Calculated properties

BuNH2 adsorbed on Co(0001), with a full layer of H in fcc hollows, coverage 1.19 per nm², intact / r2SCAN+rVV10 / closest bonding distance of adsorbate N to surface Co: 2.36 Å / largest change in d(C–N) from the free to the adsorbed molecule: 0.015 Å